Computed values

When orthorhombic SrMg5Ni2 [Immm] is calculated with DFT-r2SCAN, the Ni 3d orbital occupancy per atom is 9.2 and the centre of gravity of the occupied Ni 3d states with respect to the Fermi energy is -1.43 eV. When cubic Cs2BaPbF6 [Fm-3m] is calculated with DFT-r2SCAN, the energy above hull (E_hull) is 56 meV atom⁻¹, the cohesive energy of the solid is 4.27 eV/atom, the mass density is 4.97 g/cc and the formation enthalpy with spin-orbit coupling is -3.088 eV/atom.